{"compound": "NaI", "space_group": "Fm-3m", "system": "at 2 GPa", "method": "r2SCAN", "lattice parameter along the a axis [Å]": 6.251, "density [g/cc]": 4.076, "mean nearest-neighbour distance [Å]": 3.126, "shortest Na–neighbor distance in the first coordination shell [Å]": 3.126, "longest Na–X distance (X = first-shell neighbor) [Å]": 3.126, "volumetric strain [%]": -8.800, "expt.": "NaI (Fm-3m): density 3.67 g/cm³ (undoped); NaI (Fm-3m) at ambient pressure: a = 6.46 Å (300 K)"}